Calculated properties

Crystal; Space group; Case; Functional; Remark; Conduction-band effective mass [mₑ]
ordered Sc0.5Al0.5N; #12; +1.6% biaxial strain in the (010) plane, other dimensions held; vdW-DF-cx; -; 0.36
In2GaAlO6; Cm; -; DFT (PBEsol); -; 0.23
NaScHf2O6; I-42m; at 16 GPa; optB88-vdW; doubtful; 4.13
ordered In0.8Al0.2P; #160; -2.4% biaxial strain in the (10-10) plane; DFT (PBE); -; 0.08